Simulation summary

Q: What does HISS give for one F atom replacing one O atom in amorphous Ga-Zn oxide (Ga:Zn atomic ratio 1:1) (O site, originally CN = 3 with r(O–Ga) = 1.88, 1.88, 1.97 Å) (remark: a learned potential made the glass; not checked against measurements; one site in one model)?
A: The transition level below conduction band (+1/-1) is 0.26 eV.

Q: What does HSE give for interstitial H in amorphous InGaZnO4 (cooled at 3 K/ps) (168-atom sample no. 1) (remark: a learned potential made the glass; not checked against measurements; the RPA puts such levels lower in energy)?
A: The transition level below conduction band (+1/-1, between each charge's most stable site, counting only the hydride at -1) is -0.95 eV and the transition level below conduction band (+1/-1, between each charge's most stable site) is -0.66 eV.

Q: What does HSE06 (relaxed in HSE06) give for one Cl atom replacing one O atom in amorphous In-Zn oxide (In:Zn atomic ratio 2:1) (on a fourfold-coordinated O site with In (2.11, 2.14, 2.16 Å) and Zn (2.39 Å) neighbors in the pristine host) (remark: a learned potential made the glass; not checked against measurements; one site in one model; includes a lasting rearrangement of the glass)?
A: The transition level below conduction band (+1/-1) is -0.68 eV.

Q: What does r²SCAN give for a substitutional nitrogen impurity (N_O) in amorphous In-Ga-Zn-O of composition In:Ga:Zn = 3:1:2 (O site, originally CN = 3 with r(O–In) = 2.03, 2.05, 2.08 Å) (remark: a learned potential made the glass; not checked against measurements, and a related check on crystals missed; a single hole may be bound too weakly; one site in one model; in a larger cell the conduction band may take its electrons)?
A: The transition level below conduction band (0/-1) is -0.06 eV and the transition level above valence band (0/-1) is 1.21 eV.

Q: What does HISS give for N on O's site in amorphous In-Ga-Zn oxide (In:Ga:Zn = 2:2:1) (at an O site originally bonded to In at 2.12 Å, Zn at 2.13 Å, In at 2.19 Å, In at 2.25 Å) (remark: a learned potential made the glass; not checked against measurements, and a related check on crystals missed; one site in one model)?
A: The transition level below conduction band (+1/-1) is 1.21 eV and the transition level above valence band (+1/-1) is 2.12 eV.

Q: What does r²SCAN give for F on O's site in amorphous In-Zn oxide (In:Zn = 1:5) (mean over sites) (remark: a learned potential made the glass; not checked against measurements; some of its traps are shallow in r2SCAN, and may ionise in a larger cell)?
A: The transition level below conduction band (+1/-1) is -1.10 eV.

Task: estimate the HISS result for a substitutional chlorine impurity (Cl_O) in amorphous In-Ga-Zn-O of composition In:Ga:Zn = 3:2:1 (O site originally coordinated by Ga (1.82 Å), Zn (1.88 Å) and In (2.14 Å)) (remark: a learned potential made the glass; not checked against measurements; one site in one model).
Answer: transition level below conduction band (+1/-1) -0.81 eV

Task: estimate the HSE06 (relaxed in HSE06) result for V_O defect in amorphous In-Ga oxide, In/Ga = 3/1 (model 8 (180 atoms/cell)) (remark: a learned potential made the glass; not checked against measurements; the RPA puts such levels lower in energy; corrected for the glass's own relaxation).
Answer: transition level below conduction band (+2/0, between each charge's most stable site) -0.59 eV

Q: What does HISS give for a substitutional nitrogen impurity (N_O) in amorphous In-Ga-Zn-O of composition In:Ga:Zn = 4:1:1 (O site, first coordination shell in the undefected structure: 2 Ga (1.85, 1.87 Å) + 1 In (2.13 Å)) (remark: a learned potential made the glass; not checked against measurements, and a related check on crystals missed; a single hole may be bound too weakly; one site in one model)?
A: The transition level below conduction band (+1/0) is 1.70 eV, the transition level below conduction band (0/-1) is 0.38 eV, the transition level above valence band (+1/0) is 1.28 eV and the transition level above valence band (0/-1) is 2.60 eV.

Q: What does r²SCAN give for a-In-Ga-Zn-O (In:Ga:Zn = 1:3:2) containing an H_i defect (per-site values, averaged) (remark: a learned potential made the glass; not checked against measurements; the RPA puts such levels lower in energy)?
A: The transition level below conduction band (+1/-1, counting only the hydride at -1) is -0.79 eV.

Task: estimate the DD-PBE0 result for a substitutional fluorine impurity (F_O) in amorphous In-Ga-Zn-O of composition In:Ga:Zn = 1:1:4 (at the oxygen site bound to gallium at 1.84 and 1.88 Å and to zinc at 2.02 and 2.25 Å prior to defect formation) (remark: a learned potential made the glass; not checked against measurements; one site in one model; includes a lasting rearrangement of the glass).
Answer: transition level below conduction band (+1/-1) -0.51 eV

Q: What does HISS give for N on O's site in amorphous Ga-Zn oxide (Ga:Zn = 5:1) (at an O site originally bonded to Ga at 1.82 Å, Ga at 1.84 Å, Ga at 1.95 Å) (remark: a learned potential made the glass; not checked against measurements, and a related check on crystals missed; a single hole may be bound too weakly; one site in one model; may include the glass's own relaxation; includes a lasting rearrangement of the glass)?
A: The transition level below conduction band (+1/0) is 1.11 eV and the transition level above valence band (+1/0) is 3.19 eV.

Task: estimate the DD-PBE0 result for one N atom replacing one O atom in amorphous In-Ga oxide (In:Ga atomic ratio 1:1) (first shell of the O site before the defect is introduced: Ga at 1.81 Å, In at 2.05 and 2.21 Å) (remark: a learned potential made the glass; not checked against measurements, and a related check on crystals missed; a single hole may be bound too weakly; one site in one model).
Answer: transition level below conduction band (+1/0) 1.11 eV, transition level below conduction band (0/-1) 1.25 eV, transition level above valence band (+1/0) 2.42 eV and transition level above valence band (0/-1) 2.28 eV

Task: estimate the dielectric-dependent range-separated hybrid r2SCAN result for freestanding monolayer h-BN with S substituted at the N site (remark: the conduction band edge is a weakly bound state; such values missed their lab check).
Answer: transition level below conduction band (+1/0) 3.20 eV and transition level below conduction band (0/-1) 1.61 eV

Q: What does HSE06 (relaxed in HSE06) give for F on O's site in amorphous In-Ga-Zn oxide (In:Ga:Zn = 2:3:1) (mean over sites) (remark: a learned potential made the glass; not checked against measurements; some of its traps are shallow in r2SCAN, and may ionise in a larger cell)?
A: The transition level below conduction band (+1/-1) is -0.59 eV.

Q: What does HISS give for the nitrogen-on-oxygen substitutional defect in In$_2$O$_3$ (amorphous) (on the site of a host O formerly bound to In (2.10 Å), In (2.18 Å), In (2.21 Å) and In (2.22 Å)) (remark: a learned potential made the glass; not checked against measurements, and a related check on crystals missed; one site in one model)?
A: The transition level below conduction band (+1/-1) is 0.53 eV and the transition level above valence band (+1/-1) is 2.32 eV.

Q: What does HSE give for interstitial O in amorphous In-Ga-Zn oxide (In:Ga:Zn = 2:1:2) (at a site where it rests at charge 0 as a peroxide ion, with O bonded to Ga at 1.98 Å, In at 2.24 Å, and O bonded to Zn at 1.95 Å, Zn at 1.99 Å) (remark: a learned potential made the glass; not checked against measurements, and a related check on crystals missed; a single hole may be bound too weakly; one site in one model; a lower form of another sort isn't counted)?
A: The transition level below conduction band (0/-1) is 0.20 eV, the transition level below conduction band (-1/-2) is 1.48 eV, the transition level above valence band (0/-1) is 2.03 eV and the transition level above valence band (-1/-2) is 0.76 eV.

Q: What does HISS give for an interstitial O2 molecule in amorphous In-Zn oxide (In:Zn = 5:1) (at a site beside a void where it rests at charge 0 as a triplet O2 molecule, with O bonded to no metal, and O bonded to no metal) (remark: a learned potential made the glass; not checked against measurements, and a related check on crystals missed; one site in one model)?
A: The transition level below conduction band (0/-2) is 0.99 eV.

Task: estimate the DD-PBE0 result for a-In-Ga-Zn-O (In:Ga:Zn = 2:1:1) containing an O_i defect (peroxide-type site, coordination in charge state 0: O_a (Ga 2.09 Å, In 2.29 Å), O_b (In 2.18 Å, In 2.19 Å)) (remark: a learned potential made the glass; not checked against measurements, and a related check on crystals missed; one site in one model).
Answer: transition level below conduction band (0/-2) 1.18 eV and transition level above valence band (0/-2) 2.02 eV

Task: estimate the HSE06 (relaxed in HSE06) result for a substitutional fluorine impurity (F_O) in amorphous In-Ga-Zn-O of composition In:Ga:Zn = 5:1:3 (O site coordinated by one Ga (1.92 Å), one Zn (2.14 Å) and two In (2.26, 2.28 Å) in the pristine host) (remark: a learned potential made the glass; not checked against measurements; one site in one model).
Answer: transition level below conduction band (+1/-1) -0.71 eV

Q: What does HSE06 (relaxed in HSE06) give for O interstitial in amorphous In-Ga-O (In:Ga = 2:1) (site geometry at q = 0: peroxide, O(1)–Ga 1.96, 2.23 Å, O(2)–Ga 1.96 Å, O(2)–In 2.28 Å) (remark: a learned potential made the glass; not checked against measurements, and a related check on crystals missed; one site in one model)?
A: The transition level below conduction band (0/-1) is 0.51 eV, the transition level below conduction band (-1/-2) is 1.03 eV, the transition level above valence band (0/-2) is 1.71 eV, the transition level above valence band (0/-1) is 1.97 eV and the transition level above valence band (-1/-2) is 1.45 eV.

Q: What does HSE06 (relaxed in HSE06) give for self-trapped holes (a peroxide at charge +2) in amorphous In-Zn oxide (In:Zn = 1:3) (on atoms within a few Å of an O site at the top of the valence band, originally bonded to Zn at 1.90 Å, Zn at 1.92 Å, Zn at 2.01 Å, Zn at 2.06 Å) (remark: a learned potential made the glass; not checked against measurements, and a related check on crystals missed; one site in one model)?
A: The transition level below conduction band (+2/0) is 1.54 eV, the transition level below conduction band (+2/+1) is 1.08 eV, the transition level below conduction band (+1/0) is 2.01 eV, the transition level above valence band (+2/0) is 0.63 eV, the transition level above valence band (+2/+1) is 1.10 eV and the transition level above valence band (+1/0) is 0.16 eV.

Task: estimate the DD-PBE0 result for N on O's site in amorphous In-Ga oxide (In:Ga = 1:2) (at an O site originally bonded to Ga at 1.88 Å, Ga at 1.91 Å, Ga at 1.95 Å) (remark: a learned potential made the glass; not checked against measurements, and a related check on crystals missed; a single hole may be bound too weakly; one site in one model).
Answer: transition level below conduction band (+1/0) 1.59 eV, transition level below conduction band (0/-1) 1.50 eV, transition level above valence band (+1/0) 2.41 eV and transition level above valence band (0/-1) 2.49 eV

Task: estimate the HSE06 (relaxed in HSE06) result for one N atom replacing one O atom in amorphous In-Ga oxide (In:Ga atomic ratio 1:5) (on a fourfold-coordinated O site with Ga (1.91, 2.06, 2.07 Å) and In (2.33 Å) neighbors in the pristine host) (remark: a learned potential made the glass; not checked against measurements, and a related check on crystals missed; the RPA puts such levels lower in energy; one site in one model).
Answer: transition level below conduction band (+1/-1) 1.67 eV